DFT results

Q: What does transition-state theory on rev-vdW-DF2//r²SCAN+rVV10 (no better than guessing on published processes) give for the initial uptake of methoxo(methyl)bis(methylcyclopentadienyl)hafnium with no inhibitor on Cu2O(100) with 5.6 bridging OH per nm² (a model of copper's native oxide) versus amorphous SiO2 with 4.1 OH per nm² (precursor at 10 Pa) (remark: this method missed its lab check on sticking probabilities; first steps on ideal surfaces, not a film's selectivity; one patch of a glass that a learned potential made; the reference surface relaxed to a lower form; the slab has a lower form; this approach missed its lab check on selectivity)?
A: The log10 of the uptake rate ratio, surface-oxidized Cu versus SiO2, 150 °C is -5.5, the log10 of the uptake rate ratio, surface-oxidized Cu versus SiO2, 250 °C is -5.2 and the log10 of the uptake rate ratio, surface-oxidized Cu versus SiO2, 350 °C is -4.5.